formula; symmetry; system; functional; remark; result
monoclinic-phase (001) HfO2 on top of a-SiO2; -; "O atom (bonded to 1 Si at 1.62 Å and 2 Hf at 2.08 to 2.48 Å; 2.8 Å from the defect's centre; 0.2 Å into the monoclinic HfO2 from the interface) at an O vacancy (charge 0; 0.6 Å into the amorphous SiO2 from the interface) in a stack"; r²SCAN ΔSCF on HSE06 geometries; "atoms' shifts narrowly missed their lab check; one small model of the interface"; O 1s core-level shift (CLS) referenced to the mean binding energy within the m-HfO2 in the absence of the defect 0.43 eV
In-terminated InP(001)/Al2O3 heterostructure; -; "O atom (bonded to 2 Al at 1.76 Å and 1 In at 2.15 Å; 4.3 Å from the defect's centre; 1.3 Å into the amorphous Al2O3 from the interface) at an In dangling bond (backed by two P and one O) (charge 0; spin moment 1 μB; 0.4 Å into the InP from the interface) in a stack"; HSE06 ΔSCF; "atoms' shifts narrowly missed their lab check; one small model of the interface; the mean of any spin-split line"; XPS binding-energy shift of O 1s from the same atom's defect-free value 0.04 eV
amorphous Al2O3 film on amorphous In3GaZn2O8; -; "O atom (bonded to 1 N at 1.39 Å and 2 Ga at 1.92 to 2.02 Å; bonded to the added N; 1.9 Å into the amorphous In3GaZn2O8 from the interface) at an O vacancy with added NH (charge +6; 0.6 Å into the amorphous In3GaZn2O8 from the interface) in a stack"; PBEsol ΔSCF on HSE06 geometries; "atoms' shifts narrowly missed their lab check; one small model of the interface; includes a wider rearrangement of the stack; an unsure alignment; atoms move off their sites; the passivant doesn't stay bonded at the defect"; "XPS binding-energy shift of O 1s from the same atom's defect-free value 3.70 eV; O 1s ΔBE, initial-state part (with defect minus without, same atom) 3.47 eV; final-state relaxation contribution to the O 1s BE shift vs. the same atom with no defect 0.23 eV"
amorphous Ga-Zn oxide (Ga:Zn = 1:2); -; "O atom (neighbours Ga at 1.81 Å (which has 4 O), Zn at 1.93 Å (4 O), Ga at 2.21 Å (5 O); 2.85 Å from the defect) at interstitial H (charge -1; as H on metal; nearest metals Zn at 1.6 Å, Zn at 1.7 Å, Ga at 2.7 Å, Zn at 3.0 Å and Ga at 3.5 Å)"; HSE06 ΔSCF on r²SCAN geometries; "not checked against measurements; a learned potential made the glass; usually not the lowest form at this charge; includes a lasting rearrangement of the glass; without the cell's charged background, about 0.2 eV higher per unit of positive charge"; O 1s BE shift vs. mean O BE of the defect-free film -0.91 eV
Ir(111), with a quarter layer of O in fcc hollows (2×2); -; "O atom (bonded to C; O-C 1.14 Å; one of 4 alike) of intact adsorbed dicobalt hexacarbonyl tert-butylacetylene, coverage 0.98 per nm²"; PBEsol ΔSCF on r²SCAN+rVV10 geometries; "not checked against measurements; at best metastable, as a reacted form is lower; a charge-transfer final state, so the main line may lie higher"; ΔEB(O 1s) + Φ(adsorbate-free surface), relative to gaseous Co2(CO)6(HC≡CtBu), O bonded to C -0.92 eV
Ga-Zn-O in the amorphous phase (Ga:Zn at. ratio 1:5); -; "O atom (neighbours Ga at 1.80 Å (which has 4 O), Ga at 1.83 Å (4 O), Zn at 2.14 Å (3 O); 3.13 Å from the defect) at interstitial H (charge -1; as H on metal; nearest metals Zn at 1.6 Å, Zn at 1.8 Å, Zn at 3.1 Å, Zn at 3.2 Å and Ga at 3.3 Å)"; r²SCAN ΔSCF; "not checked against measurements; a learned potential made the glass; usually not the lowest form at this charge; without the cell's charged background, about 0.2 eV higher per unit of positive charge"; O 1s BE shift vs. mean O BE of the defect-free film 0.09 eV
glassy Ga2O3; -; "O atom (neighbours Ga at 1.85 Å (which has 4 O), Ga at 1.91 Å (5 O), Ga at 1.96 Å (5 O); 2.31 Å from the defect) at an O vacancy (charge +2; the missing O was bonded to 4 Ga; nearest metals Ga at 2.1 Å, Ga at 2.2 Å, Ga at 2.3 Å, Ga at 2.5 Å and Ga at 3.4 Å)"; LAK ΔSCF on r²SCAN geometries; "not checked against measurements; a learned potential made the glass; without the cell's charged background, about 0.2 eV higher per unit of positive charge"; O 1s BE shift vs. mean O BE of the defect-free film 0.68 eV
a-Al2O3/β-Ga2O3(-201); -; "O atom (bonded to 3 Ga at 1.83 to 1.93 Å; 5.0 Å from the defect's centre; 5.7 Å into the β-Ga2O3 from the interface) at an O vacancy with added 2 H (charge +2; 2.4 Å into the β-Ga2O3 from the interface) in a stack"; PBEsol ΔSCF on HSE06 geometries; "atoms' shifts narrowly missed their lab check; one small model of the interface; the glass has partly ordered"; "O 1s core-level shift relative to the mean line in defect-free β-Ga2O3 0.66 eV; initial-state part of the O 1s shift (relative to the mean line inside the β-Ga2O3 without the defect) 0.41 eV; final-state (screening) part of the O 1s shift (relative to the mean line inside the β-Ga2O3 without the defect) 0.25 eV"
In-Zn-O in the amorphous phase (In:Zn at. ratio 5:1); -; O atom (neighbours In at 2.11 Å (which has 5 O), In at 2.16 Å (6 O), In at 2.31 Å (6 O), In at 2.36 Å (6 O)), quenched structure 3, no defects; r²SCAN ΔSCF; "not checked against measurements; a learned potential made the glass"; O 1s BE shift vs. mean O BE of the defect-free film -0.09 eV
amorphous phase of In-Ga-Zn-O with 4:1:1 cation stoichiometry; -; O atom (of those within 4 Å) whose 1s level changes most at interstitial H (charge -1); HSE06 ΔSCF on r²SCAN geometries; "not checked against measurements; a learned potential made the glass; without the cell's charged background, about 0.2 eV higher per unit of positive charge; some sites aren't minima in HSE06; some sites include a lasting rearrangement of the glass; most sites probably have a lower form"; "O 1s BE shift vs. the defect-free film's O mean (average of the 3 sites with 3 In as bonded neighbors) -0.31 eV; O 1s BE shift vs. the defect-free film's O mean (average of the 4 sites with 4 In as bonded neighbors) -0.20 eV; relative O 1s binding energy (O mean in the defect-free film set to zero), mean across the 3 sites with 1 In + 2 Ga coordination 0.36 eV"
hafnium zirconate (HfZrO4); Pc; Ta atom occupying a Hf lattice site adjacent to a vacancy on the Zr sublattice, polar orthorhombic phase, Hf and Zr in alternate (001) planes, charge -3, atom: O with 1 Hf at 1.97 Å and 1 Zr at 1.97 Å, 2.2 Å from the defect; PBEsol ΔSCF on r²SCAN geometries; such values missed their lab check; "oxygen 1s core-electron binding energy minus its value at the same site in the defect-free lattice -1.23 eV; O 1s core-level binding energy shift relative to the average over O sites in the perfect crystal -1.45 eV"
α-Al2O3 (0001) (hydroxylated, bridging OH: 15.3 nm⁻²); -; "O atom (in C4H10AlO3; bonded to O and C; accepting an H bond from O) of the adsorbed product of the step O-AlEt2* + O3 → O-AlEt(CH2CH2-OOOH)* (earlier: AlEt3 monomer binds at O-H and loses Et as C2H6), adsorbed at an areal density of 0.73/nm²"; HSE06 ΔSCF on r²SCAN+rVV10 geometries; "not checked against measurements; the product may have lower forms; less sure, as electrons probably drifted into a level that the hole pulls down"; O 1s BE shift (reference: O attached to O in O3 vapor) -3.66 eV
amorphous ZrO2 film on amorphous SiO2; -; "O atom (bonded to 3 Zr at 2.00 to 2.24 Å; 3.5 Å from the defect's centre; 4.4 Å into the amorphous ZrO2 from the interface) at interstitial H (charge -1; 3.1 Å into the amorphous ZrO2 from the interface) in a stack"; r²SCAN ΔSCF on HSE06 geometries; "atoms' shifts narrowly missed their lab check; one small model of the interface"; O 1s BE shift (reference: mean peak position inside the amorphous ZrO2, defect absent) -0.57 eV
fluorinated monoclinic HfO2(-111), with 18.3 F per nm²; -; "O atom (bonded to C and Si; one of 2 alike) of intact adsorbed Si(OEt)4, coverage 0.76 per nm²"; r²SCAN ΔSCF on r²SCAN+rVV10 geometries; "not checked against measurements; the surface is metastable, as it has a lower form; a bond of the surface opens"; "O 1s binding energy shift vs. O bound to C and Si in gaseous Si(OEt)4 1.62 eV; initial-state part of the O 1s shift (relative to O bonded to C and Si in gaseous Si(OEt)4) 2.43 eV; final-state (screening) part of the O 1s shift (relative to O bonded to C and Si in gaseous Si(OEt)4) -0.81 eV"
SiO2-covered 4H-SiC(11-20); -; "O atom (bonded to 1 C at 1.48 Å and 1 Si at 1.70 Å with an angle of 119°; 2.6 Å from the defect's centre; 0.9 Å into the amorphous SiO2 from the interface) at an O vacancy (charge 0; 3.1 Å into the amorphous SiO2 from the interface) in a stack"; PBEsol ΔSCF on HSE06 geometries; "atoms' shifts narrowly missed their lab check; one small model of the interface"; "O 1s BE shift (reference: mean peak position inside the amorphous SiO2, defect absent) -0.83 eV; O 1s initial-state shift with respect to the average binding energy in the interior of the amorphous SiO2 without the defect 0.44 eV; final-state contribution to the O 1s core-level shift relative to the mean line inside defect-free amorphous SiO2 -1.27 eV"
In-Ga-O in the amorphous phase (In:Ga at. ratio 1:1); -; O atom (of those within 4 Å) whose 1s level changes most at an O vacancy (charge 0); HSE06 ΔSCF on r²SCAN geometries; "not checked against measurements; a learned potential made the glass; some sites may ionize in a larger cell; some sites aren't minima in HSE06; some sites include a lasting rearrangement of the glass"; "mean O 1s binding energy of 32 sites minus that of all O atoms in the defect-free film -0.07 eV; lowest of 32 site-resolved oxygen 1s binding-energy shifts, with the oxygen mean in the defect-free film taken as zero -0.94 eV; O 1s binding energy minus its mean over O atoms in the defect-free film, highest of 32 sites 1.23 eV; 1-standard-deviation spread of the O 1s XPS chemical shift over 32 sites 0.52 eV; O 1s BE shift vs. the defect-free film's O mean (average of the 5 sites with 3 Ga as bonded neighbors) 0.86 eV; relative O 1s binding energy (O mean in the defect-free film set to zero), mean across the 11 sites with 2 In + 1 Ga coordination -0.32 eV"